First-principles data

## Sc4C2Se (No. 63)
r2SCAN results
average Sc Bader charge: 1.57 e
average C Bader charge: -2.29 e
average Se Bader charge: -1.56 e